{"formula": "RbAuBr4", "sg": "P2_1/c, no. 14", "case": "(0 0 1) surface, film thickness 4.4 Å", "xc": "PBEsol", "CBM depth below vacuum [eV]": 4.97}
{"formula": "fergusonite YNbO4", "case": "Lu substitutional on Nb (Lu_Nb), 1/4 substitution", "xc": "BLYP", "net μ_spin per cell [μB]": 2, "maximum site-projected spin moment [μB]": 0.491}
{"formula": "24R-SiC", "case": "O substitutional on C (O_C) (site 3 of 8), 12.5% O doping", "xc": "HSE06", "calculated maximum gap around the Fermi energy [eV]": 0.877, "calculated HOMO-LUMO gap [eV]": 0.877, "lab value": "undoped SiC (24R, R3m): band gap = 2.73 eV (indirect, exciton energy gap, free-exciton binding energy not added, low temperature, optical absorption and luminescence)"}
{"formula": "scheelite-type BaWO4", "case": "Cu substitutional on W (Cu_W), 1/4 substitution", "xc": "r2SCAN", "unit-cell edge length a [angstrom]": 5.613, "unit cell dimension c [angstrom]": 12.81, "average distance from the impurity site to the 4 nearest atoms [angstrom]": 1.795, "atomic volume change ΔΩ/Ω_0 [%]": -0.129}